Calculations on bcc Ba with PBE yield a density of states within about 0.4 eV of the Fermi level of 1.415 states/eV per atom, a Drude plasma energy (mean over directions) of 3.044 eV and a resistivity times mean free path, ρλ (mean over directions) of 22.63 10⁻¹⁶ Ω m².
Calculations on hafnium tungsten niobium carbide (HfW4NbC6) (P3m1) with optB88-vdW yield a density of states within about 0.4 eV of the Fermi level of 0.447 states/eV per atom.